monoclinic C19H17ClO (P21) by r2SCAN+rVV10 => energy separation between the two highest valence bands 0.00 eV
orthorhombic CaY5Au6 (Cmmm) by r2SCAN meta-GGA => formation enthalpy -0.91 eV/atom